Calculated properties

[r2SCAN on r2SCAN+rVV10 geometries] unsupported (101) thin film of I41/amd anatase TiO2 with a thickness of 6 metal-atom layers, bare 2×1 supercell of 39 Å² with 2 Lu substituting for Ti and 1 O vacancy, dopants in cation layer 2 from the surface (remark: the same calculation in r2SCAN+rVV10 missed its lab check): segregation energy from the film's middle (negative if favorable) = 0.012 eV per Lu
[PBEsol on r2SCAN+rVV10 geometries] a free-standing (10-10) film of 6 cation layers cut from wurtzite (P63mc) AlN, 3×2 cell, bare, doped with 1 Lu for Al per 92 Å² cell, dopants in the second cation layer (remark: the same calculation in r2SCAN+rVV10 missed its lab check): segregation energy from the film's middle (negative if favorable) = -0.237 eV per Lu